{"formula": "SrZn2Al", "sg": "No. 63", "xc": "r2SCAN", "field gradient Vzz (Sr) [×10²¹ V/m²]": 4.78, "field gradient's asymmetry (Sr)": 0.17, "quadrupole coupling size (Sr) [MHz]": 35.3, "highest NQR line (Sr) [MHz]": 5.86, "field gradient Vzz (Zn) [×10²¹ V/m²]": 3.89, "field gradient's asymmetry (Zn)": 0.95}
{"formula": "AgPb2TeO6", "sg": "No. 146", "xc": "r2SCAN", "plasma frequency [eV]": 0.56, "rms Fermi velocity [×10⁵ m/s]": 1.36, "resistivity times mean free path [×10⁻¹⁶ Ω m²]": 258, "lowest plasma frequency [eV]": 0.23, "highest plasma frequency [eV]": 0.67, "resistivity times mean free path along best axis [×10⁻¹⁶ Ω m²]": 193}
{"formula": "Y12Co6Pb", "sg": "Im-3", "xc": "r2SCAN", "states at the Fermi level [per eV per atom]": 0.51}
{"formula": "CrTi2Te6", "sg": "No. 12", "xc": "r2SCAN+rVV10", "net moment [μB/atom]": 0.00}
{"formula": "C30H22Cl4CuN8O4", "sg": "No. 2", "xc": "r2SCAN+rVV10", "elastic constant (C44) [GPa]": 7.7, "elastic constant (C55) [GPa]": 9.0, "elastic constant (C66) [GPa]": 13.3, "elastic constant (C14) [GPa]": -1.8, "elastic constant (C15) [GPa]": 0.1, "elastic constant (C16) [GPa]": -2.7}
{"formula": "KSrBO3", "sg": "P63/mmc", "xc": "r2SCAN", "mean Bader charge (K) [e]": 0.84, "mean Bader charge (Sr) [e]": 1.63, "mean Bader charge (B) [e]": 2.39, "mean Bader charge (O) [e]": -1.62}
{"formula": "ScMg3Ir8", "sg": "No. 156", "xc": "r2SCAN", "resistivity times mean free path along worst axis [×10⁻¹⁶ Ω m²]": 16.6}
{"formula": "CePtSn", "sg": "No. 62", "xc": "r2SCAN", "log moment slope with log volume": 0.80, "hydrostatic bulk modulus [GPa]": 98.4}